First-principles data

HSE06 gives Pb substituting for Sn in RbSnBi (P63mc) (1 in 8) a calculated maximum gap around the Fermi energy of 0.219 eV and a calculated occupied-unoccupied gap of 0.219 eV.

r²SCANh gives a neutral Br interstitial in FeOBr (P2/c) (24-atom cell) a maximum spin magnetic moment on a single atom of 3.966 μB.

r²SCAN gives a (10-10) film of Mg6La2Ge3 (about 7 Å thick (on the ordered crystal's own axes)) a calculated Eg of 0.00 eV.

r²SCAN gives ordered AgGe2As1.5P1.5 (P1, #1) a theoretical density of 5.117 g/cm³, a mean nearest-neighbour distance of 2.392 angstrom, an a of 6.813 angstrom, a lattice constant b of 6.868 angstrom, a unit cell dimension c of 6.916 angstrom and a P–neighbour distance averaged over the 4 closest atoms of 2.405 angstrom.

PBEsol+DMFT gives monoclinic CoGeO3 a maximum dynamically screened moment of a d shell in the paramagnetic state of 2.888 μB and a largest instantaneous d-electron local moment of 2.909 μB.

HSE06 predicts that the (001) surface of Pd4Te (P-421c) (11.5 Å film) has a work function of 4.84 eV.

MACE-MPA-0 (machine-learned potential) predicts that a neutral Sb monovacancy (next to 1 Al and 3 Ga) in Ga4Al2P3Sb3 (Pm, #6) (24 atoms per supercell, pure elements as reference) has a formation energy E_f of 2.02 eV.

GGA-PBEsol predicts that the (010) surface of Ca2AgCu2 (C2/c) (11.1 Å film) has a density of states N(E) averaged over approximately EF ± 0.2 eV of 0.519 states/eV per atom.